Calculated properties

Q: What does rev-vdW-DF2 on r²SCAN+rVV10 geometries give for single zinc atom on free-standing monolayer 1H-MoS2 with O in place of both S atoms of one column (remark: not checked against measurements)?
A: The trans-sheet penetration energy barrier measured from the as-landed position is 5.34 eV.

Q: What does HSE06+rVV10 on r²SCAN+rVV10 geometries give for Nb adatom on a free-standing 1T-HfS2 monolayer containing a single top-layer S vacancy (remark: not checked against measurements)?
A: The Eb(top→bottom) through the sheet, referenced to the landing site is 2.35 eV and the through-sheet diffusion barrier from below, starting at the landing site is 2.79 eV.